Calculated properties

| Formula | Space group | Case | Theory | Remark | Substitution energy [eV] |
|---|---|---|---|---|---|
| γ-nickel orthosilicate | - | Pd at the Ni position (PdNi), 1 out of 8 | DFT (PBEsol) | - | 2.12 |
| Zr<sub>3</sub>SSe<sub>3</sub>Te<sub>2</sub> | P3m1 | Sc at the Zr position (ScZr) (site 3 of 3), 1 out of 12 | rMS-RPBEl | doubtful: it includes the strain energy of another functional's geometry | 0.04 |